1. Si(110) with adsorbed H covering the rest of the surface, band of the Si-H stretch of SiH bonded to three Si (one mode per cell) beside the reacting site before the step SiH3CH3(g) → SiH2CH3* + H* (at two bonded surface atoms (bare Si and bare Si)), 1.3 nm² cell: rev-vdW-DF2 (remark: not checked against measurements) infrared intensity per cell for polarization perpendicular to the surface 7.7 km/mol
2. magnesium substituting for hafnium near the interface of amorphous HfO₂ on amorphous InGaZn₄O₇, 0.7 Å into the amorphous HfO2 from interface 1, at a site bonded to 5 O: HISS (remark: one site in one model; a metastable level in HSE06; involves a charge at which the stack's own anions bond to each other; not converged with the cell's size; the same calculation in HSE06 missed its lab check) Et − Ev (+2/+1), a-InGaZn₄O₇ 2.36 eV
3. tetragonal strontium titanate [I4/mcm], Co incorporated on the Ti sublattice, charge 0, spin 1/2, about C1 symmetry, nucleus: O with 1 Co at 1.83 Å, 1 Ti at 2.13 Å and 4 Sr at 2.63 to 2.79 Å, 1.83 Å from the atom with the most spin: DD-PBE0 on HSE06 geometries (remark: some of the distortion may be the host's own) isotropic hyperfine parameter a for ¹⁷O -5.76 MHz, axial component of the ¹⁷O hyperfine tensor, (A∥ − A_iso)/2 -15.5 MHz, ¹⁷O NQCC -7.62 MHz, local spin population from Voronoi analysis 0.053 electrons
4. cubic lanthanum oxide [Ia3̄], As incorporated on the La sublattice, on the 8a site with 6 O neighbours at a mean 2.45 Å: r²SCAN with HSE06 band edges (remark: r2SCAN misplaces the host's 4f levels; the host's gap may be too narrow) trap level Et − Ev (2+/0) 1.93 eV, trap depth Ec − Et (2+/0) 3.00 eV
5. bixbyite indium oxide, Co incorporated on the In sublattice, on the In site with 6 O neighbours at a mean 2.18 Å, net spin 1 μB at charge +1 and 2 μB at charge 0, in a metastable form at charge 0: DFT-r2SCAN (remark: a lower electronic state was found; this method missed its lab check) trap level Et − Ev (+/0) 1.17 eV, trap depth Ec − Et (+/0) 0.50 eV
6. reaction N2H4* → 2 NH2* on Ru(10-15) precovered with 1.8 PhEt per nm², 1.69 nm² cell, PhEt: ethylbenzene: rev-vdW-DF2 (remark: this method missed its lab check on clean surfaces' barriers; any barrier to entering the layer is left out) apparent activation barrier, referenced to the gas-phase reactant -1.09 eV
7. hexagonal gallium nitride, Ca incorporated on the Ga sublattice adjacent to a F interstitial, charge -1, spin 1/2, about C1 symmetry, nucleus: Ca with 1 F at 2.19 Å and 4 N at 2.22 to 2.40 Å, part of the defect, 2.4 Å from the atom with the most spin: DD-PBE0 on HSE06 geometries local spin population from Voronoi analysis 0.030 electrons
8. amorphous oxide with a metal composition of In:Ga:Zn = 2:3:1, In atom (bonded to 5 O; to 6 O without the defect; 3.68 Å from the defect) at interstitial H (charge -1; as a hydroxyl; nearest metals Ga at 2.1 Å, Ga at 2.3 Å, In at 2.4 Å, Zn at 2.7 Å and Zn at 3.2 Å): HSE06 on r²SCAN geometries (remark: such values missed their lab check, which had only other elements; a learned potential made the glass; the structure isn't a minimum in HSE06; metals trap two of the electrons, and in HSE06 such forms are almost never as stable as charge +1; the sign means little, as η is near 1) ¹¹⁵In NQCC (C_Q) 280 MHz
9. bare Mo(110), one impact of a neutral 75 eV Ar atom, incident along the normal, aimed at a point 0.1 Å from the middle of the widest gap between the top atoms, on a line that passes 1.56 Å from Mo at the top and 1.72 Å from Mo at the top, slab at 0 K, depths below the host's highest atom, negative above it: r²SCAN molecular dynamics (remark: one trajectory, not a mean) kinetic energy of the impinging particle at a simulation time of 22.1 fs 48.47 eV, kinetic energy of the impinging particle at a simulation time of 26.4 fs 42.88 eV, kinetic energy of the impinging particle at a simulation time of 30.4 fs 11.26 eV, kinetic energy of the impinging particle at a simulation time of 68.8 fs 1.72 eV, kinetic energy of the impinging particle at a simulation time of 163.4 fs 1.39 eV, kinetic energy of the impinging particle at a simulation time of 225.9 fs 2.33 eV
10. wurtzite ZnS with Mg on 8.33% of the cation sites, stress-free, one quasi-random Zn44Mg4S48 cell, lowest unconstrained path found for polarization reversal in 48 formula units: DFT-r2SCAN (remark: not checked against measurements) ferroelectric switching energy barrier 76.4 meV per formula unit
11. amorphous oxide with a metal composition of In:Ga:Zn = 1:3:6, Ga atom (bonded to 4 O at 1.80 to 1.87 Å), defect-free, quenched sample 6: LAK on r²SCAN geometries (remark: such values missed their lab check; a learned potential made the glass) ⁷¹Ga quadrupole coupling constant (C_Q) 18.7 MHz
12. β-Si₃N₄(0001) bearing 6.0 OH and 6.0 NH per nm², following the adsorption of 1.3 HCl per nm², removal of one surface atom as NH3(g), 1.50 nm² cell: rev-vdW-DF2//r²SCAN+rVV10 (remark: not checked against measurements; a rebuilt layer, which a real surface needn't reach; an upper bound; the starting surface has a lower form) energy cost of removal at the easiest site found, with any ligands abstracted from the surface 3.42 eV
13. amorphous oxide with a metal composition of In:Ga:Zn = 1:2:1, O atom (bonded to 1 In and 2 Ga; 2.07 Å from the defect) at an O vacancy (charge +2; the missing O was bonded to 1 In and 3 Ga; nearest metals In at 2.0 Å, Ga at 2.3 Å, Ga at 2.3 Å, Ga at 2.6 Å and Ga at 3.4 Å): DFT-r2SCAN (remark: such values missed their lab check; a learned potential made the glass; includes a lasting rearrangement of the glass) nuclear quadrupole coupling constant C_Q of ¹⁷O 5.77 MHz, quadrupolar asymmetry parameter ηQ 0.48
14. amorphous oxide with a metal composition of In:Ga:Zn = 4:1:1, Ga atom (bonded to 4 O; 2.85 Å from the defect) at interstitial H (charge +1; as a hydroxyl; nearest metals Zn at 2.4 Å, Zn at 2.5 Å, In at 2.6 Å, Ga at 2.6 Å and Ga at 2.8 Å): HSE06 on r²SCAN geometries (remark: such values missed their lab check; a learned potential made the glass; the sign means little, as η is near 1) ⁷¹Ga quadrupole coupling constant (C_Q) 11.7 MHz
15. nitrogen substituting for oxygen near the interface of amorphous SiO₂ on amorphous InGaZnO₄, 1.1 Å into the amorphous InGaZnO4 from interface 2: HISS (remark: one site in one model; a metastable level in HSE06; the glass itself may hold the carrier; includes a wider rearrangement of the stack; the same calculation in HSE06 missed its lab check) Et − Ev (+3/+2), a-InGaZnO₄ 0.32 eV
16. V_O+NH near the interface of amorphous Al₂O₃ on amorphous InGaZnO₄, 6.4 Å into the amorphous InGaZnO4 from interface 1: DFT-HSE06 (remark: one site in one model; a metastable level; the glass itself may hold the carrier; the passivant doesn't stay bonded at the defect; includes a wider rearrangement of the stack; an unsure charge correction; its depth differs with its charge; this method missed its lab check) Et − Ev (+2/+1), a-InGaZnO₄ 2.55 eV